compound & space group & system & method & remark & result \\
\hline
ordered Na0.5Li0.5C & C2 & neutral missing carbon atom (site 3 of 3), supercell of 24 atoms & PBE0@PBE & doubtful & theoretical widest gap near the Fermi level 2.564 eV \\
Al5Zn2 & C2/m & - & r²SCAN+rVV10 & - & density of states within about 0.4 eV of the Fermi level 0.330 states/eV per atom \\
PTa & P-6m2 & - & PET-OMAD-S (machine-learned potential) & - & shear modulus (Hill average) 113.0 GPa; Young's modulus (Hill average) 284.8 GPa; elastic constant C11 268.8 GPa; elastic constant C12 118.4 GPa; elastic constant C13 166.6 GPa; elastic constant C33 405.8 GPa \\
NbSSe & P6_3mc & - & WC & - & density of states within about 0.2 eV of the Fermi level 0.907 states/eV per atom \\
Hf2ZrTiO8 & I-42m & neutral Hf vacancy, 24-atom cell, from the pure elements & MACE-MPA-0+D3(BJ) (machine-learned potential) & - & formation energy 16.51 eV \\
L12 AuCu3 & Pm-3m & neutral N interstitial, 32-atom cell, Au-rich & DFT (LDA) & doubtful: it includes the strain energy of another functional's geometry & formation energy 0.24 eV \\
PtSi2Ti & - & (010) film, thickness: approx. 11 Å, indexing: ordered cell, substitution: Al for outermost Si & DFT-PBEsol & - & density of states within about 0.2 eV of the Fermi level 0.746 states/eV per atom \\
BiPd (11-20) surface & P6_3/mmc & film 4.3 angstroms in thickness & WC & doubtful: it includes the strain energy of another functional's geometry & surface energy 0.77 J/m2 \\